* Zn3Hg2MgTe6 (P3m1, #156), uniaxially strained by -3.6% along [0001], zero transverse strain: DFT (PBEsol) (remark: without LO-TO splitting) highest optical phonon frequency at Γ 287 cm-1
* SiO2 (I-42d, #122): DFT (PBEsol) highest zone-center phonon frequency of the computed cell 1102 cm-1
* ZrS3 (P21/m), +0.75% uniaxial strain along [100]: r2SCAN+D3(BJ) distance from Zr to its farthest first-shell neighbor 2.735 angstrom, mean transverse normal strain -0.098 %
* FeC2N2S2 (C2/m), +1.5% uniaxial strain along [100]: rVV10 (remark: not the ground state) magnetic moment 0.57 μB per atom